With r²SCAN, we obtain for Sm2Mn3Cu9P7 (space group P-6) an ε<sub>2</sub>^inter(3 eV) of 15 and an ε<sub>2</sub>^inter(5 eV) of 8.4. Calculations on Sr2RhIrGe2 (space group Ibam) with r2SCAN+rVV10 yield an ε<sub>2</sub>^inter(3 eV) of 8.6 and an ε<sub>2</sub>^inter(5 eV) of 4.7. Calculations on Pd7Cu (space group Fm-3m) with r²SCAN yield an ε<sub>2</sub>^inter(3 eV) of 9.1 and an ε<sub>2</sub>^inter(5 eV) of 5.4. Calculations on CaLaPtCu (space group F-43m) with r²SCAN yield an ε<sub>2</sub>^inter(0.5 eV) of 80, an ε<sub>2</sub>^inter(0.75 eV) of 34, an ε<sub>2</sub>^inter(1 eV) of 15, an ε<sub>2</sub>^inter(1.25 eV) of 8.0, an ε<sub>2</sub>^inter(1.5 eV) of 6.0 and an ε<sub>2</sub>^inter(2 eV) of 14. With r²SCAN, we obtain for Ni2RhPd (space group Pmmm) an ε<sub>2</sub>^inter(3 eV) of 12 and an ε<sub>2</sub>^inter(5 eV) of 4.6. Calculations on YPd2Cu (space group I4/mmm) with r²SCAN yield an ε<sub>2</sub>^inter(3 eV) of 15 and an ε<sub>2</sub>^inter(5 eV) of 7.3. Calculations on CaIrSi3 (space group I4mm) with r²SCAN yield an ε<sub>2</sub>^inter(3 eV) of 11 and an ε<sub>2</sub>^inter(5 eV) of 8.5. Calculations on Mg<sub>3</sub>InN (space group Pm-3m) with r²SCAN yield an ε<sub>2</sub>^inter(0.5 eV) of 28, an ε<sub>2</sub>^inter(0.75 eV) of 31, an ε<sub>2</sub>^inter(1 eV) of 31, an ε<sub>2</sub>^inter(1.25 eV) of 26, an ε<sub>2</sub>^inter(1.5 eV) of 21 and an ε<sub>2</sub>^inter(2 eV) of 8.8. Calculations on SrZrRh (space group P4/nmm) with r²SCAN yield an ε<sub>2</sub>^inter(0.5 eV) of 11, an ε<sub>2</sub>^inter(0.75 eV) of 14, an ε<sub>2</sub>^inter(1 eV) of 24, an ε<sub>2</sub>^inter(1.25 eV) of 23, an ε<sub>2</sub>^inter(1.5 eV) of 19 and an ε<sub>2</sub>^inter(2 eV) of 12. Calculations on BaPdSn<sub>3</sub> (space group I4mm) with r²SCAN yield an ε<sub>2</sub>^inter(0.5 eV) of 42, an ε<sub>2</sub>^inter(0.75 eV) of 42, an ε<sub>2</sub>^inter(1 eV) of 21, an ε<sub>2</sub>^inter(1.25 eV) of 16, an ε<sub>2</sub>^inter(1.5 eV) of 17 and an ε<sub>2</sub>^inter(2 eV) of 22. Calculations on RuBiAsO (space group P4/nmm) with r²SCAN yield an ε<sub>2</sub>^inter(0.5 eV) of 10, an ε<sub>2</sub>^inter(0.75 eV) of 11, an ε<sub>2</sub>^inter(1 eV) of 7.2, an ε<sub>2</sub>^inter(1.25 eV) of 8.9, an ε<sub>2</sub>^inter(1.5 eV) of 11 and an ε<sub>2</sub>^inter(2 eV) of 19. With r²SCAN, we obtain for RhPd3Sb2 (space group Ibam) an ε<sub>2</sub>^inter(3 eV) of 11 and an ε<sub>2</sub>^inter(5 eV) of 6.7.